At the r²SCAN+rVV10 level, the band of the Si-O stretch of OH bonded to Si (mixed with the bend of OH bonded to Si; motion of the slab's own bonds; the higher in wavenumber of 2 such; one mode per cell) at the reacting site after the step O-H* + O-SiMe2(NMe2)* → (O)2SiMe2* + HNMe2 (earlier: SiMe2(NMe2)2 binds at O-H and loses NMe2 as HNMe2) on amorphous SiO2 with 4.1 OH per nm² (1.5 nm² cell) (remark: not checked against measurements; one small patch, and a learned potential made the glass; the product may have lower forms) shows a per-cell infrared absorption intensity for light polarized normal to the surface of 36 km/mol.